Simulation summary

crystal & symmetry & theory & result \\
\hline
orthorhombic Gd$_2$Te$_3$ & Pnma, orthorhombic & HSE & calculated least direct gap 0.47 eV \\
rhombohedral YInSe$_2$ & R3m, rhombohedral & HSE & calculated least direct gap 2.31 eV; calculated band gap with spin-orbit coupling 0.97 eV \\
monoclinic C$_{10}$H$_{15}$N$_3$O$_4$ & Pc, monoclinic & HSE & calculated least direct gap 2.83 eV; calculated band gap with spin-orbit coupling 2.61 eV \\
Sr2CdPuO6 & P21/c & HSE & calculated least direct gap 2.66 eV \\
F$_2$I$_4$Rb$_2$U & C2/m & HSE & calculated least direct gap 3.36 eV \\
monoclinic C$_4$H$_{14}$O$_6$P$_2$Sn & P2$_1$/c, monoclinic & r2SCAN+rVV10 & calculated least direct gap 6.22 eV; calculated band gap with spin-orbit coupling 6.13 eV \\
monoclinic Na$_2$VO(P$_2$O$_7$) & P2$_1$/c, monoclinic & HSE & calculated least direct gap 4.09 eV \\
orthorhombic CaCu$_2$O$_3$ & Cmmm, orthorhombic & HSE & calculated least direct gap 3.57 eV \\
triclinic Ca$_2$La$_8$Cr$_5$Ti$_5$O$_{30}$ & P$\bar{1}$, triclinic & HSE & calculated least direct gap 1.45 eV \\
monoclinic AuBr$_2$Cl & P2$_1$/c, monoclinic & r2SCAN+rVV10 & calculated least direct gap 1.25 eV; calculated band gap with spin-orbit coupling 1.13 eV \\
orthorhombic CeMgN$_2$ & Pnma, orthorhombic & HSE & calculated least direct gap 1.55 eV; calculated band gap with spin-orbit coupling 1.47 eV \\
monoclinic K$_2$PbHgO$_4$ & P2/m, monoclinic & HSE & calculated least direct gap 1.48 eV; calculated band gap with spin-orbit coupling 1.33 eV; calculated least direct gap with spin-orbit coupling 1.46 eV \\